DFT results

Q: What does r²SCAN give for a neutral H interstitial in Cs2ThBr5I in I4mm (36-atom cell)?
A: The net spin magnetic moment per cell is 1 μ_B and the largest atomic spin magnetic moment is 0.824 μ_B.